First-principles data

r2SCAN predicts that η-aluminum trifluoride (temperature: 300, grain: 20) has a lattice thermal conductivity κL in the c direction at 300 K from the phonon BTE with the r2SCAN functional of 14.01 W m-1 K-1. Experimentally, AlF3 (phase not stated) has a thermal conductivity of 0.31 W/(m K) (cross-plane, 0.194-0.544 um film on sapphire).